Computed values

palladium silicide Pd₂Si in P6̄2m, isolated 0.55 nm thick (0001) slab, 3 layers of atoms, each face ending in palladium and silicon, cut 1.75 Å above the Pd/Si layer beneath by r2SCAN -> relaxed d_1,2 (top layer = 1) 1.653 Å, relaxed d_2,3 (top layer = 1) 1.653 Å
aqueous-phase [Co(CN)(H₂O)₅]+, octahedral, quartet, ligand bound by 1 C; ligand, in any protonation state: cyanide by ωB97M-V/SMD//B3LYP-D4 with no outer waters -> Wiberg index of the cobalt–carbon bond to the ligand 0.38, Co–Ow Wiberg bond index (min) 0.13, Co–H₂O Wiberg bond order (highest value) 0.15
surface-hydroxylated m-HfO₂(1̄11) (2.3 OH_t and 2.3 OH_br per nm²), C atom (bonded to 2 H, C and Ru, and to Hf of the surface) of intact adsorbed (2,4-dimethylpentadienyl)(ethylcyclopentadienyl)ruthenium, surface concentration Γ = 0.76 nm⁻² by PBEsol ΔSCF on r²SCAN+rVV10 geometries (remark: its lab check passed, but had no case like this) -> carbon 1s ionisation energy referred to the adsorbate-free surface's vacuum level after calibration against a single measured line 288.97 eV
Sc/F co-substituted polar orthorhombic ZrO₂, Sc at 3.12% of the cation sublattice and F at 1.56% of the anion sublattice, fully relaxed, single Zr₃₁ScO₆₃F SQS by PBEsol (remark: not checked against measurements) -> isotropic aggregate bulk modulus, (KV + KR)/2 206 GPa, Hill-averaged shear modulus 103 GPa
cyclo[CCHCHCHCH] on Ru/Si-terminated CsCl-type RuSi(110) by RPBE//rev-vdW-DF2 (remark: the same calculation in rev-vdW-DF2 missed its lab check) -> formation energy with CH₄(g) and H₂(g) as reference states 7.32 eV
Al(111) with one top-layer Al atom replaced by Zn by BEEF-vdW on rescaled rev-vdW-DF2 geometries (remark: the same calculation in rev-vdW-DF2 missed its lab check on pure metals) -> substitution energy of Zn for Al relative to bulk Zn and bulk Al -0.05 eV, energy change on moving the impurity to this site from an equivalent site 4.7 Å below the surface -0.19 eV
bare Cu(111) surface, one impact of a neutral 25 eV Ar atom, arriving at 90° to the surface plane, directed at a point 0.1 Å from the highest copper atom, line of approach 0.10 Å from top Cu and 1.36 Å from Cu 2.1 Å down from the top, target at 0 K, as the force on the impinging particle reaches its maximum by r²SCAN+rVV10 on r²SCAN geometries (remark: not checked against measurements; one trajectory, not a mean) -> potential energy relative to the slab at rest and the projectile at infinity 15.86 eV
methylated a-SiO₂ slab modeling SiOCH, bearing 2.8 Si-CH₃ groups and 1.4 OH groups per nm², reaction O-[C4H12NSi]* + CoCp2 → O-Co(C5H5)* + [C4H12NSi]C5H5 (CoCp2 = bis(cyclopentadienyl)cobalt) at a full inhibitor layer of bis(dimethylamino)dimethylsilane (bound by SiMe2(NMe2)2 + H* → SiC4H12N* + C2H7N; 0.7 per nm²), 1.45 nm² supercell by rev-vdW-DF2//r²SCAN+rVV10 (remark: not checked against measurements; from a constrained structure, not a true saddle; one patch of a glass that a learned potential made; the slab may have a lower form) -> TS energy relative to separated reactants 3.86 eV, activation barrier from the adsorbed state 4.43 eV